Computed values

Crystal & Space group & Case & Theory & D(E) averaged from about 0.4 eV below to about 0.4 eV above EF [states/eV per atom] \\
\hline
Sc₂Ti₂BiSb & I4mm, No. 107 & Sb-site Pb, on 1 of 5 sublattice sites & r2SCAN+SOC & 1.088 \\
TiNbNi₂Si₄ & P4mm, No. 99 & - & HSE06 & 0.436 \\
TaPtSe₂Te₂ & P-3m1, No. 164 & - & LDA & 0.400 \\
Pd5Al3 & Pbam & Ga substituting for Al (8-fold site), 1 in 12 & r2SCAN+SOC & 0.321 \\
Ca₂CoSn₈ & P4/mmm, No. 123 & neutral Sn antisite on the Ca site, 33 atoms/cell & PBEsol & 0.457 \\
Sr2PdGa10 & I4/mmm & - & BEEF-vdW & 0.292 \\
Nb₂WSi₃C₆ & P3m1, No. 156 & C-site As (site 1 of 6), on 1 of 24 sublattice sites & r2SCAN & 0.275 \\
Ba₃CaSn₂O₉ & P-3m1, No. 164 & - & HSE06 & 0.663 \\
ScIrAu₂ & P4/mmm, No. 123 & neutral Ir antisite on the Au site, 32 atoms/cell & r2SCAN & 0.272 \\
CaY₃Zr₂N₆ & C2/m, No. 12 & neutral vacancy on the N sublattice (next to 1 Ca, 3 Y and 2 Zr), 36 atoms/cell & HSE06 & 0.149 \\
Sr₃LaTaAl₃O₁₂ & Amm2, No. 38 & Al-site Sn (site 2 of 2), on 1 of 6 sublattice sites & HSE06 & 0.249 \\
ScIrGa₂ & P2₁/m, No. 11 & Sc-site Ti, on 1 of 8 sublattice sites & optPBE-vdW & 0.587 \\
Sc₂Pd₃Al & P-3m1, No. 164 & neutral vacancy on the Pd sublattice (next to 1 Al, 6 Pd and 7 Sc), 48 atoms/cell & PBEsol & 0.585 \\
Hf₃Rh₂In₃ & P-62m, No. 189 & - & HSE06 & 0.359 \\
MoN & P3m1 & H substituting for N, 1 in 18 & r2SCAN+SOC & 0.484 \\
CuGaGe3 & P3121 & - & optPBE-vdW & 0.390 \\